Calculated properties

Calculations on a (1 0 1) slab of Ba2Zn (I4/mcm) (slab thickness = 11.0 Å) with optPBE-vdW yield an electronic density of states near the Fermi level (within about 0.2 eV) of 1.547 states/eV per atom.
With DFT-r2SCAN, we obtain for a (1 0 0) slab of CaZn2GaAl (Imm2) (slab thickness = 8.1 Å) (remark: doubtful) an electronic density of states near the Fermi level (within about 0.2 eV) of 0.357 states/eV per atom.
With HSE12s, we obtain for TaNb4 (I4/m) an electronic density of states near the Fermi level (within about 0.2 eV) of 1.247 states/eV per atom.
Calculations on SrNiAl2 (R-3m) with DFT-PBEsol yield an electronic density of states near the Fermi level (within about 0.2 eV) of 0.758 states/eV per atom, a mean magnitude of the group velocity on the Fermi surface of 3.955 10⁵ m/s, a polycrystalline shear modulus in the Voigt-Reuss-Hill approximation of 35.57 GPa, an E_VRH of 88.67 GPa, an elastic constant C11 of 151.7 GPa and an elastic constant C12 of 33.85 GPa.
With DFT (LDA), we obtain for Hf2AlSi2 (Immm) an electronic density of states near the Fermi level (within about 0.2 eV) of 0.410 states/eV per atom.
Calculations on a (1 0 1) slab of CaZn4Al2 (I4/mmm) (slab thickness = 12.3 Å) with DFT-r2SCAN (remark: doubtful) yield an electronic density of states near the Fermi level (within about 0.2 eV) of 0.414 states/eV per atom.
Calculations on a thin film exposing the (101) face of Sc3CuAl2 (around 12 Å thick, {310} surface in the parent cubic setting, substitutional In on the outermost Al sites) with HSEsol yield an electronic density of states near the Fermi level (within about 0.2 eV) of 0.375 states/eV per atom.
Calculations on a (1 1 0) slab of Ir2CoPt (P4mm) (slab thickness = 3.8 Å) with DFT-r2SCAN yield an electronic density of states near the Fermi level (within about 0.2 eV) of 1.263 states/eV per atom, a spin polarisation of the electronic states near the Fermi level of 5.90 % and a highest spin magnetic moment among all atomic sites of 2.092 Bohr magnetons.
Calculations on a (1 0 1) slab of MoRh5Ga4 (P4/mmm) (slab thickness = 11.3 Å) with DFT-r2SCAN yield an electronic density of states near the Fermi level (within about 0.2 eV) of 0.494 states/eV per atom.
With DFT-r2SCAN, we obtain for the (010) surface of SrZnSn2 (P21/m) (4.5 Å film) (remark: doubtful) an electronic density of states near the Fermi level (within about 0.2 eV) of 0.582 states/eV per atom.
Calculations on the (110) surface of TaNi2Al3 (P4/mmm) (6.1 Å film) with DFT-r2SCAN yield an electronic density of states near the Fermi level (within about 0.2 eV) of 0.624 states/eV per atom.
Calculations on the (110) surface of NbNi2Zn3 (P4/mmm) (8.1 Å film) with DFT (LDA) yield an electronic density of states near the Fermi level (within about 0.2 eV) of 0.602 states/eV per atom.
With DFT-HSE06, we obtain for BaAgSn (P4/nmm) an electronic density of states near the Fermi level (within about 0.2 eV) of 0.510 states/eV per atom.
With DFT-r2SCAN, we obtain for the (110) surface of Ba3Cu2Si4 (C2/m) (7.7 Å film) an electronic density of states near the Fermi level (within about 0.2 eV) of 0.532 states/eV per atom.
With DFT-PBEsol, we obtain for a (1 0 0) slab of MgZn2Al2 (I4/mmm) (slab thickness = 7.7 Å) (remark: doubtful) an electronic density of states near the Fermi level (within about 0.2 eV) of 0.442 states/eV per atom.
With DFT-PBEsol, we obtain for a (1 1 0) slab of Sc3Pt2In (P4/mmm) (slab thickness = 9.3 Å) an electronic density of states near the Fermi level (within about 0.2 eV) of 0.654 states/eV per atom.
With HISS, we obtain for a (0001) slab of Fe6Co (R-3m) (slab thickness = 5.7 Å) (remark: doubtful: the cells may be in different spin or electronic states, so their differences needn't come from the stated change) an electronic density of states near the Fermi level (within about 0.2 eV) of 0.258 states/eV per atom, a spin polarisation of the electronic states near the Fermi level of -18.85 % and a highest spin magnetic moment among all atomic sites of 3.288 Bohr magnetons.
Calculations on the (110) surface of MgIrRhAl (F-43m) (10.7 Å film) with WC (remark: doubtful) yield an electronic density of states near the Fermi level (within about 0.2 eV) of 0.459 states/eV per atom.
Calculations on a (10-10) slab of TaNiGa (P-62m) (slab thickness = 16.3 Å) with DFT-HSE06 yield an electronic density of states near the Fermi level (within about 0.2 eV) of 0.517 states/eV per atom.
With DFT-PBEsol, we obtain for SrPdTe (P-6m2) an electronic density of states near the Fermi level (within about 0.2 eV) of 0.149 states/eV per atom, a polycrystalline shear modulus in the Voigt-Reuss-Hill approximation of 28.08 GPa, an E_VRH of 72.95 GPa, an elastic constant C11 of 130.2 GPa, an elastic constant C12 of 74.57 GPa and an elastic constant C13 of 29.33 GPa.
Calculations on a (10-10) slab of Pd5Ni (R32) (slab thickness = 5.4 Å) with vdW-DF2 yield an electronic density of states near the Fermi level (within about 0.2 eV) of 1.806 states/eV per atom, a spin polarisation of the electronic states near the Fermi level of -60.60 % and a highest spin magnetic moment among all atomic sites of 1.080 Bohr magnetons.
Calculations on La2NiAgZn (P2_1/m) with DFT-HSE06 yield an electronic density of states near the Fermi level (within about 0.2 eV) of 0.659 states/eV per atom.
With DFT-r2SCAN, we obtain for a (0 1 0) slab of Pt7Cu4 (P-1) (slab thickness = 9.2 Å) an electronic density of states near the Fermi level (within about 0.2 eV) of 0.928 states/eV per atom.
Calculations on a (0 1 0) slab of Nb8Ir (Fmmm) (slab thickness = 9.7 Å) with DFT-r2SCAN yield an electronic density of states near the Fermi level (within about 0.2 eV) of 0.928 states/eV per atom.